Computed values

the gas-phase dissociative ionization e⁻ + InCl2(hfac) → InCl2 + hfac⁺ (rearranged) + 2 e⁻, hfac: hexafluoroacetylacetonato by PBE0-D3(BJ)//ωB97X-D3(BJ) (remark: not checked against measurements) => thermodynamic threshold energy at 0 K 13.70 eV
gas-phase dissociative ionization e⁻ + Ti(NMe2)(OH) → Ti(OH) + NMe2⁺ (rearranged) + 2 e⁻ by r2SCAN-D4//ωB97X-D3(BJ) (remark: not checked against measurements; a ground state's spin is unsure) => thermodynamic threshold energy at 0 K 9.53 eV
the gas-phase ion-pair formation e⁻ + Ti(NH2)3(NMe2) → Ti(NH2)3⁻ + NMe2⁺ (rearranged) + e⁻ by PBE0-D3(BJ)//ωB97X-D3(BJ) (remark: not checked against measurements; a ground state's spin is unsure) => thermodynamic threshold energy at 0 K 9.17 eV
dipolar dissociation (DD) channel e⁻ + WCl<sub>4</sub>(OH) → [OH]⁻ + [WCl<sub>4</sub>]⁺ + e⁻ (gas phase) by CCSD(T)//ωB97X-D3(BJ) (remark: not checked against measurements) => thermodynamic threshold energy at 0 K 9.89 eV
gas-phase dissociative ionization e⁻ + TiCl3(hmds) → TiCl2(hmds)⁺ (rearranged) + Cl + 2 e⁻, hmds: bis(trimethylsilyl)amido by r2SCAN-D4//ωB97X-D3(BJ) (remark: not checked against measurements) => thermodynamic threshold energy at 0 K 10.49 eV
gas-phase ion-pair formation e⁻ + BMe2(OPh) → BMe2⁺ + OPh⁻ + e⁻ by ωB97M-V//ωB97X-D3(BJ) (remark: not checked against measurements) => thermodynamic threshold energy at 0 K 8.77 eV
gas-phase dissociative ionization e⁻ + SbCl3(NHMe2) → SbCl2(NHMe2) + Cl⁺ + 2 e⁻ by PBE0-D3(BJ)//ωB97X-D3(BJ) (remark: not checked against measurements) => thermodynamic threshold energy at 0 K 16.46 eV
gas-phase dissociative electron attachment e⁻ + Nb(tBu)Cl4 → Nb(tBu)Cl3 + Cl⁻ by PBE0-D3(BJ)//ωB97X-D3(BJ) (remark: not checked against measurements) => thermodynamic threshold energy at 0 K -0.64 eV